DFT results

Within PET-OMat-S (machine-learned potential), tetragonal AuInSb2 (P4/mmm, #123) is found to have a formation enthalpy of 0.10 eV atom⁻¹.
Within r2SCAN, cubic LuZrF6 (Fm-3m, #225) is found to have a formation enthalpy of -3.89 eV atom⁻¹.
orthorhombic YScSi2 (Amm2, #38) was studied in HSE06, where its formation enthalpy equals -0.89 eV atom⁻¹.
Within r²SCAN-L, Ca4Au (Pm-3m) is found to have a formation enthalpy of -0.30 eV atom⁻¹.
Within r2SCAN, 2H-CuAlO2 (P63/mmc, #194) is found to have a formation enthalpy of -2.34 eV atom⁻¹.
Within RPA@r²SCAN, rhombohedral ScNaS2 (R-3m, #166) is found to have a formation enthalpy of -1.81 eV atom⁻¹.
trigonal SrGa2Ge2 (P-3m1, #164) was studied in WC, where its formation enthalpy equals -0.40 eV atom⁻¹.
Within optB88-vdW, tetragonal Au2CdSiTe4 (I-42m, #121) (remark: doubtful: it includes the strain energy of another functional's geometry) is found to have a formation enthalpy of -0.06 eV atom⁻¹.
Within r²SCAN+rVV10, tetragonal Sc2Pd4ZnGa (P4/mmm, #123) (remark: doubtful: it includes the strain energy of another functional's geometry) is found to have a formation enthalpy of -0.85 eV atom⁻¹.
orthorhombic MgCd2Hg2Te5 (Imm2, #44) was studied in TM (remark: doubtful: it includes the strain energy of another functional's geometry), where its formation enthalpy equals -0.32 eV atom⁻¹.
Within PET-MAD-S 1.6 (machine-learned potential), trigonal KLaSnF6 (P3, #143) is found to have a formation enthalpy of -3.49 eV atom⁻¹.
Within rVV10, Ta2NbS6 (Cm) is found to have a formation enthalpy of -1.16 eV atom⁻¹.
Within PET-OMAD-S (machine-learned potential), orthorhombic SnSi4C5 (Imm2, #44) is found to have a formation enthalpy of -0.01 eV atom⁻¹.
tetragonal Al5As4Sb (I-4m2, #119) was studied in WC (remark: doubtful: it includes the strain energy of another functional's geometry), where its formation enthalpy equals -0.39 eV atom⁻¹.
Within PET-MAD-S 1.6 (machine-learned potential), trigonal Cs4SnPb3Sb4 (P3m1, #156) is found to have a formation enthalpy of -0.48 eV atom⁻¹.
tetragonal CaLaCeZn (I4/mmm, #139) was studied in HSE06 (remark: doubtful: it relaxed to a cell whose proportions differ from the given one's by over 8%), where its formation enthalpy equals -0.32 eV atom⁻¹.
SnIrF6 (R-3) was studied in SevenNet-l3i5 (machine-learned potential), where its formation enthalpy equals -1.85 eV atom⁻¹.
Within PET-OMat-S (machine-learned potential), tetragonal Sc4IrAu (P4/mmm, #123) is found to have a formation enthalpy of -0.58 eV atom⁻¹.
Within PET-OMat-S (machine-learned potential), tetragonal WRu2Ni (I4/mmm, #139) is found to have a formation enthalpy of 0.02 eV atom⁻¹.
rhombohedral Nb3N2 (R-3c, #167) was studied in PBEsol, where its formation enthalpy equals -1.16 eV atom⁻¹.
trigonal C2V3Mo (P-3m1, #164) was studied in r2SCAN, where its formation enthalpy equals -0.49 eV atom⁻¹.
rhombohedral BaLa2ZrO6 (R3, #146) was studied in r2SCAN, where its formation enthalpy equals -3.52 eV atom⁻¹.
rhombohedral BaPdInGa (R3m, #160) was studied in r²SCAN+SOC, where its formation enthalpy equals -0.61 eV atom⁻¹.
YTiO (P4/nmm) was studied in LDA (remark: doubtful: it includes the strain energy of another functional's geometry), where its formation enthalpy equals -2.14 eV atom⁻¹.